* Mg3CdO4 (space group Pm-3m, no. 221), -1% biaxial strain in the (001) plane: DFT-PBEsol electron effective mass 0.26 m_e